Q: What does r2SCAN give for Ti4CrSe8 (space group R-3m, no. 166)?
A: The magnetic moment per atom is 0.44 μ_B/atom.

Task: estimate the r2SCAN+rVV10 result for ZrK2CsCl8 (space group P2/m, no. 10).
Answer: magnetic moment per atom 0.00 μ_B/atom

Q: What does r2SCAN give for Ga2VTi (space group P4/mmm, no. 123)?
A: The magnetic moment per atom is 0.00 μ_B/atom.

Q: What does r2SCAN give for Zn3Ni12V (space group P4/mmm, no. 123)?
A: The magnetic moment per atom is 0.24 μ_B/atom.

Q: What does r2SCAN+rVV10 give for UCaK2Se4 (space group P2/m, no. 10)?
A: The magnetic moment per atom is 0.25 μ_B/atom.

Task: estimate the r2SCAN+rVV10 result for NpBa2Se2S2 (space group I4/mmm, no. 139).
Answer: magnetic moment per atom 0.00 μ_B/atom

Task: estimate the r2SCAN result for BiGdO4 (space group C2/c, no. 15).
Answer: magnetic moment per atom 0.00 μ_B/atom

Q: What does r2SCAN+U+rVV10 give for MoRb2IBr5 (space group I4mm, no. 107)?
A: The magnetic moment per atom is 0.00 μ_B/atom.